* MgSc2Pd3 (space group P4/mmm, No. 123), uniaxial [110] strain of +1.2%: PBEsol+DMFT largest lasting moment of a d shell in the paramagnet 0.019 μB, largest instantaneous moment of a d shell 0.736 μB, mass enhancement of the quasiparticles 1.005
* cubic perovskite SrFeO3 (space group Pm-3m): r²SCAN lattice constant a 3.829 Å, density 5.665 g/cm³, mean distance to the nearest neighbour 2.073 Å, mean distance from Fe to its 6 nearest neighbours 1.914 Å; vs expt.: a = 3.869 Å (perovskite type), density = 5.488 g/cm³ (perovskite, from unit-cell volume)